Calculated properties

Crystal, Symmetry, Case, Theory, Net magnetic moment [μB per atom]
Pr2SOTe, F222, -, HSE06 hybrid DFT, 0.80
MnAgCuAl, F-43m, -, SOGGA, 0.91
HfMoO4, Cmmm, "(100) surface, 6.7 Å film", DFT (PBEsol), 0.00
NiMnLa2O6, P21/c, "(010) slab, 8.1 Å film", r2SCAN meta-GGA, 0.50